Simulation summary

Within SevenNet-0 (machine-learned potential), Al6Ga2P7Sb (Cm, #8) is found to have a formation energy of -0.52 eV atom⁻¹.

Within LDA, HfZrTi2O8 (P2, #3) (remark: doubtful: it includes the strain energy of another functional's geometry) is found to have a formation energy of -3.58 eV atom⁻¹.

stishovite (SiO2) (P42/mnm, #136) was studied in PBE (remark: doubtful: it includes the strain energy of another functional's geometry), where its formation energy equals -2.58 eV atom⁻¹. In experiments on it, the formation enthalpy is -874.4 kJ/mol (stishovite, 298 K).

Within MACE-MPA-0+D3(BJ) (machine-learned potential), SnGe2S6 (C2) is found to have a formation energy of -0.37 eV atom⁻¹.